Simulation summary

At the HSE06 level, an As-for-P substitution in Rb$_2$K$_2$HgP$_2$ (R-3m) (site fraction 1/8) (remark: doubtful: it includes the strain energy of another functional's geometry) shows a substitution energy of -0.33 eV.
At the r2SCAN+D3(BJ)-ATM level, a B-for-C substitution (site 2 of 3) in Nb$_8$C$_3$N$_5$ (Amm2) (site fraction 1/6) shows a substitution energy of 1.45 eV.
At the PBEsol level, a B-for-N substitution in Ti$_3$Zn$_3$N (Fd-3m) (site fraction 1/4) shows a substitution energy of 3.22 eV.
At the r2SCAN+D3(BJ) level, Nb substituting for Ti in TiSnS2Se2 (P-3m1) (1 in 4) shows a substitution energy of 1.05 eV.
According to rev-vdW-DF2, a Cl-for-S substitution (site 3 of 3) in Hg$_6$S$_5$Te (C2) (site fraction 1/15) (remark: doubtful) has a substitution energy of 0.14 eV.
At the r2SCAN+rVV10 level, Ir substituting for Co in TaCo2Al (Fm-3m) (1 in 16) (remark: doubtful: it includes the strain energy of another functional's geometry) shows a substitution energy of -0.62 eV.
According to r2SCAN+D3(BJ), a Se-for-Te substitution (next to 3 Bi and 3 Sb) in BiSb$_3$Te$_3$ (C2/m) (site fraction 1/18) has a substitution energy of -0.25 eV.
According to PET-OMat-S (machine-learned potential), an In-for-Nb substitution (5-fold site) in Ba$_2$Nb$_5$O$_9$ (P4/mmm) (site fraction 1/10) has a substitution energy of 2.40 eV.
At the vdW-DF-C09 level, a Lu-for-Y substitution (7-fold site) in Y$_4$Ir$_2$Pd (R-3m) (site fraction 1/16) (remark: doubtful: it includes the strain energy of another functional's geometry) shows a substitution energy of -0.17 eV.
According to r2SCAN+rVV10+SOC, Sc substituting for Cu (site 1 of 2) in kesterite Cu2ZnSnSe4 (I-4) (1 in 10) (remark: doubtful: it includes the strain energy of another functional's geometry) has a substitution energy of -1.65 eV.
At the HSE06 level, a Cu-for-Pd substitution in Sr$_2$PdNiAs$_4$ (Pm) (site fraction 1/4) shows a substitution energy of 0.92 eV.
At the vdW-DF level, Pt substituting for Ni in NiCo2O4 (I41/amd) (1 in 4) (remark: doubtful: it includes the strain energy of another functional's geometry) shows a substitution energy of 2.90 eV.
According to BEEF-vdW, a Ge-for-In substitution (site 2 of 2) in In$_2$Al$_3$BAs$_6$ (Cm) (site fraction 1/6) (remark: doubtful: it includes the strain energy of another functional's geometry) has a substitution energy of 0.69 eV.
According to PBEsol, an Al-for-Si substitution in Ta$_2$Ni$_2$GeSi (Pmc2$_1$) (site fraction 1/4) has a substitution energy of 1.24 eV.
According to HSE06, Sn substituting for V in A15 V3Pd (Pm-3n) (1 in 24) has a substitution energy of -0.24 eV.
At the LDA level, a Si-for-Ge substitution in V$_7$Ge (Pm-3) (site fraction 1/4) (remark: doubtful: it includes the strain energy of another functional's geometry) shows a substitution energy of -0.43 eV.
At the PBEsol level, a Pb-for-In substitution (next to 2 As and 2 P) in InGa$_3$P$_2$As$_2$ (Pmm2) (site fraction 1/4) shows a substitution energy of 1.48 eV.
At the BEEF-vdW level, a Co-for-Ir substitution in La$_2$Ir$_2$Ni (C2/m) (site fraction 1/12) (remark: doubtful: it includes the strain energy of another functional's geometry) shows a substitution energy of 1.20 eV.
At the PBEsol level, Ta substituting for Zr (next to 3 C) in Zr3AlCN (P-3m1) (1 in 18) shows a substitution energy of 0.00 eV.
At the HSE06 level, a Ni-for-Ir substitution in SrIr$_2$Zn (R-3m) (site fraction 1/16) (remark: doubtful: it includes the strain energy of another functional's geometry) shows a substitution energy of 0.00 eV.
At the PET-OMat-S (machine-learned potential) level, a P-for-Ge substitution in thortveitite-type Sc$_2$Ge$_2$O$_7$ (site fraction 1/6) shows a substitution energy of -1.31 eV.
According to HSE06, In substituting for Zn in MgZnRhO4 (Imma) (1 in 4) has a substitution energy of -0.51 eV.
At the SevenNet-l3i5+D3(BJ) (machine-learned potential) level, Ca substituting for Ba (4-fold site) in Ba3YSb3 (C2/c) (1 in 12) shows a substitution energy of 0.19 eV.
At the r2SCAN level, a Ti-for-Y substitution in Y$_2$Si$_2$O$_7$ (P2$_1$/m) (site fraction 1/8) shows a substitution energy of 3.34 eV.
At the r2SCAN level, a N-for-O substitution (next to 1 Cd and 3 Zn) in ordered Cd$_{0.2}$Zn$_{0.8}$O (I-4) (site fraction 1/15) shows a substitution energy of 4.65 eV.
According to AM05, a Sb-for-P substitution (site 2 of 3) in Ga$_7$NP$_3$As$_3$ (Cm) (site fraction 1/9) (remark: doubtful: it includes the strain energy of another functional's geometry) has a substitution energy of 0.95 eV.
According to PBEsol, an In-for-Cu substitution in stannite Cu$_2$HgSiTe$_4$ (site fraction 1/8) (remark: doubtful) has a substitution energy of 1.05 eV.
According to HSE06, Sn substituting for Zn in Mg4NiZn (Fmmm) (1 in 4) has a substitution energy of -0.27 eV.
At the r2SCAN+rVV10 level, Pt substituting for W (next to 6 Se) in W3MoSe3Te5 (P3m1) (1 in 9) shows a substitution energy of 2.45 eV.
According to HSE06, a Cu-for-Ni substitution (next to 4 Fe, 5 Ni and 3 Pt) in Fe$_3$Co$_2$Pt$_3$Ni$_4$ (Pm) (site fraction 1/8) (remark: doubtful: it includes the strain energy of another functional's geometry) has a substitution energy of 0.56 eV.
According to r2SCAN+SOC, a Sn-for-As substitution (site 2 of 2) in Ca$_8$As$_5$S (I-4) (site fraction 1/10) (remark: doubtful: it includes the strain energy of another functional's geometry) has a substitution energy of 1.72 eV.
According to HSE06, Hg substituting for Cd (site 1 of 6) in Cd8S5SeTe2 (Pmm2) (1 in 16) (remark: doubtful: it includes the strain energy of another functional's geometry) has a substitution energy of 0.86 eV.